Calculated properties

Q: What does Boltzmann equation in r²SCAN+D4, with Ga's mass set to 24 give for GaSiAsSe (P-6m2) (temperature: 300, mass of: Ga, mass: 24.0)?
A: The off-diagonal share of the phonon thermal conductivity at room temperature from r2SCAN Boltzmann transport with one atomic species assigned a different mass is 0.09 %, the r2SCAN BTE 4ph share of heat-carrying phonon scattering at room temperature with mass substitution on one element is 13.0 %, the phonon mean free path at 50% cumulative lattice thermal conductivity at room temperature (BTE, r2SCAN, one element's mass changed) is 162.0 nm, the r2SCAN phonon thermal conductivity in the a direction at room temperature from Boltzmann transport theory with one element's mass artificially altered is 64.28 W/m-K, the κL along b at room temperature (r2SCAN, phonon BTE, modified mass for one element) is 64.28 W/m-K and the c-axis lattice thermal conductivity at room temperature from the Boltzmann transport equation in r2SCAN with the atomic mass of one element altered is 1.53 W/m-K.

Task: estimate the Boltzmann equation in r²SCAN, with Th's mass set to 115 result for In2ThO4 (P4/mmm) (temperature: 300, mass of: Th, mass: 115.0).
Answer: off-diagonal share of the phonon thermal conductivity at room temperature from r2SCAN Boltzmann transport with one atomic species assigned a different mass 2.51 %, r2SCAN BTE 4ph share of heat-carrying phonon scattering at room temperature with mass substitution on one element 4.3 %, phonon mean free path at 50% cumulative lattice thermal conductivity at room temperature (BTE, r2SCAN, one element's mass changed) 104.9 nm, r2SCAN phonon thermal conductivity in the a direction at room temperature from Boltzmann transport theory with one element's mass artificially altered 13.32 W/m-K, κL along b at room temperature (r2SCAN, phonon BTE, modified mass for one element) 13.32 W/m-K and c-axis lattice thermal conductivity at room temperature from the Boltzmann transport equation in r2SCAN with the atomic mass of one element altered 9.32 W/m-K

Task: estimate the Boltzmann equation in r²SCAN, with Si's mass set to 72.6 result for chalcopyrite ZnSiN2 (temperature: 300, mass of: Si, mass: 72.6).
Answer: off-diagonal share of the phonon thermal conductivity at room temperature from r2SCAN Boltzmann transport with one atomic species assigned a different mass 0.36 %, r2SCAN BTE 4ph share of heat-carrying phonon scattering at room temperature with mass substitution on one element 3.2 %, phonon mean free path at 50% cumulative lattice thermal conductivity at room temperature (BTE, r2SCAN, one element's mass changed) 324.3 nm, r2SCAN phonon thermal conductivity in the a direction at room temperature from Boltzmann transport theory with one element's mass artificially altered 60.33 W/m-K, κL along b at room temperature (r2SCAN, phonon BTE, modified mass for one element) 60.33 W/m-K and c-axis lattice thermal conductivity at room temperature from the Boltzmann transport equation in r2SCAN with the atomic mass of one element altered 70.01 W/m-K

Q: What does Boltzmann equation in r²SCAN, with O's mass set to 8 give for LuHO (Pnma) (temperature: 300, grain: 20, mass of: O, mass: 8.0)?
A: The off-diagonal share of the phonon thermal conductivity at room temperature from r2SCAN Boltzmann transport with one atomic species assigned a different mass is 2.00 %, the r2SCAN BTE 4ph share of heat-carrying phonon scattering at room temperature with mass substitution on one element is 7.0 %, the phonon mean free path at 50% cumulative lattice thermal conductivity at room temperature (BTE, r2SCAN, one element's mass changed) is 54.4 nm, the r2SCAN phonon thermal conductivity in the a direction at room temperature from Boltzmann transport theory with one element's mass artificially altered is 15.02 W/m-K, the κL along b at room temperature (r2SCAN, phonon BTE, modified mass for one element) is 14.28 W/m-K and the c-axis lattice thermal conductivity at room temperature from the Boltzmann transport equation in r2SCAN with the atomic mass of one element altered is 11.65 W/m-K.

Q: What does Boltzmann equation in r²SCAN, with Be's mass set to 65.4 give for chalcopyrite BeSiAs2 (I-42d) (temperature: 300, mass of: Be, mass: 65.4)?
A: The off-diagonal share of the phonon thermal conductivity at room temperature from r2SCAN Boltzmann transport with one atomic species assigned a different mass is 0.49 %, the r2SCAN BTE 4ph share of heat-carrying phonon scattering at room temperature with mass substitution on one element is 6.8 %, the phonon mean free path at 50% cumulative lattice thermal conductivity at room temperature (BTE, r2SCAN, one element's mass changed) is 223.4 nm, the r2SCAN phonon thermal conductivity in the a direction at room temperature from Boltzmann transport theory with one element's mass artificially altered is 45.13 W/m-K, the κL along b at room temperature (r2SCAN, phonon BTE, modified mass for one element) is 45.13 W/m-K and the c-axis lattice thermal conductivity at room temperature from the Boltzmann transport equation in r2SCAN with the atomic mass of one element altered is 43.05 W/m-K.

Q: What does Boltzmann equation in r²SCAN+rVV10, with Li's mass set to 2 give for LiBSe2 (I-42d) (temperature: 300, grain: 20, mass of: Li, mass: 2.0)?
A: The off-diagonal share of the phonon thermal conductivity at room temperature from r2SCAN Boltzmann transport with one atomic species assigned a different mass is 2.00 %, the r2SCAN BTE 4ph share of heat-carrying phonon scattering at room temperature with mass substitution on one element is 4.0 %, the phonon mean free path at 50% cumulative lattice thermal conductivity at room temperature (BTE, r2SCAN, one element's mass changed) is 60.6 nm, the r2SCAN phonon thermal conductivity in the a direction at room temperature from Boltzmann transport theory with one element's mass artificially altered is 11.15 W/m-K, the κL along b at room temperature (r2SCAN, phonon BTE, modified mass for one element) is 11.15 W/m-K and the c-axis lattice thermal conductivity at room temperature from the Boltzmann transport equation in r2SCAN with the atomic mass of one element altered is 12.84 W/m-K.

Q: What does Boltzmann equation in r²SCAN+rVV10, with Si's mass set to 9 give for ZnSi2Te (R3m) (temperature: 300, mass of: Si, mass: 9.0)?
A: The off-diagonal share of the phonon thermal conductivity at room temperature from r2SCAN Boltzmann transport with one atomic species assigned a different mass is 0.18 %, the r2SCAN BTE 4ph share of heat-carrying phonon scattering at room temperature with mass substitution on one element is 15.0 %, the phonon mean free path at 50% cumulative lattice thermal conductivity at room temperature (BTE, r2SCAN, one element's mass changed) is 54.7 nm, the r2SCAN phonon thermal conductivity in the a direction at room temperature from Boltzmann transport theory with one element's mass artificially altered is 38.98 W/m-K, the κL along b at room temperature (r2SCAN, phonon BTE, modified mass for one element) is 38.98 W/m-K and the c-axis lattice thermal conductivity at room temperature from the Boltzmann transport equation in r2SCAN with the atomic mass of one element altered is 18.66 W/m-K.

Q: What does Boltzmann equation in r²SCAN+rVV10, with W's mass set to 96 give for WMoS4 (P-6m2) (temperature: 300, mass of: W, mass: 96.0)?
A: The off-diagonal share of the phonon thermal conductivity at room temperature from r2SCAN Boltzmann transport with one atomic species assigned a different mass is 0.08 %, the r2SCAN BTE 4ph share of heat-carrying phonon scattering at room temperature with mass substitution on one element is 1.8 %, the phonon mean free path at 50% cumulative lattice thermal conductivity at room temperature (BTE, r2SCAN, one element's mass changed) is 185.7 nm, the r2SCAN phonon thermal conductivity in the a direction at room temperature from Boltzmann transport theory with one element's mass artificially altered is 117.59 W/m-K, the κL along b at room temperature (r2SCAN, phonon BTE, modified mass for one element) is 117.59 W/m-K and the c-axis lattice thermal conductivity at room temperature from the Boltzmann transport equation in r2SCAN with the atomic mass of one element altered is 3.45 W/m-K.